Calculated properties

Sb2Te2O7 (C2/m) by r2SCAN+rVV10 → electron mass (at 4° from the normal to the bc plane) 0.72 m_e, electron mass (along b) 1.0 m_e, electron mass (at 4° from c) 3.2 m_e
Fe2GeO5 (Cmcm) by r2SCAN+U → electron mass (along c) 8.4 m_e, electron mass (along b) 9.1 m_e, electron mass (along a) 11 m_e